Task: estimate the a mean-field microkinetic model on r2SCAN+rVV10//rev-vdW-DF2 (worse than guessing on published processes) result for thermal ALD of RhAl on Al/Rh-terminated RhAl(110) from RhF6, then Al(CH3)3, then H2 (doses: 10 Pa for 2 s then 100 Pa for 10 s then 100 Pa for 10 s, with 5 s purges) (remark: this model missed its lab check; saturation is unsure, as dense layers rebuild the surface; self-limited growth, off the film's composition, with solid AlF3 favoured).
Answer: net Al atom uptake per ALD cycle at 300 °C -0.011 atoms/nm² and net Rh atom uptake per ALD cycle at 300 °C 2.8 atoms/nm²

Task: estimate the ωB97M-V//r2SCAN+rVV10 result for the reaction AlH2* + F* + H2(g) → AlH3* + HF(g) at a top Al atom (originally bonded to 3 O and 3 F) on F-terminated α-Al₂O₃(0001) (15.3 F/nm²) (1.37 nm² slab cell) (remark: not checked against measurements).
Answer: reaction energy for uptake of the ligand 2.11 eV

Task: estimate the DD-r2SCAN result for Ti at an interstitial site in 4H-silicon carbide (lowest formation energy configuration for each q) (remark: not checked against measurements).
Answer: P_min (q = +2, EF at VBM), lowest principal value of the elastic dipole tensor Pij (P > 0 for expansion) 8.9 eV, median eigenvalue of Pij for q = +2 and EF = Ev (positive = lattice expansion) 23.1 eV and largest elastic dipole eigenvalue at charge +2, Fermi energy at the valence-band maximum (positive if the lattice expands) 23.1 eV

Task: estimate the r2SCAN result for an O atom (bonded to 1 In, 1 Ga and 2 Zn; to 1 In, 1 Ga and 1 Zn without the defect; 2.98 Å from the defect) at interstitial H (charge -1; as H on metal; nearest metals Ga at 1.6 Å, Zn at 2.1 Å, Zn at 3.0 Å, In at 3.2 Å and Zn at 3.3 Å) in amorphous In-Ga-Zn oxide (In:Ga:Zn = 1:1:2) (remark: not checked against measurements; a learned potential made the glass; usually not the lowest form at this charge; includes a lasting rearrangement of the glass; without the cell's charged background, about 0.2 eV higher per unit of positive charge; with the core hole its sign may differ).
Answer: initial-state O 1s core-level binding energy shift relative to the O average in the defect-free film -0.09 eV and initial-state contribution to the O 1s binding energy shift, referenced to the same atom with no defect present 0.28 eV